DFT results

Compound  Case  Theory  Largest C-Ru-F angle [degrees]
gaseous RuF(CO)4⁻  singlet, anion of: tetracarbonylfluororuthenium  ωB97X-D3(BJ)  180